First-principles data

Within DFT (r2SCAN), Ir incorporated on the Ga sublattice (Ir_Ga) in gallium(III) phosphide (GaP) (charge +2, atom: P with 1 Ir at 2.27 Å and 3 Ga at 2.43 Å, 2.3 Å from the defect) is found to have a Bader charge of P (ground state) of -0.43 e and a change in the Bader charge of P (from the perfect crystal) of 0.37 e.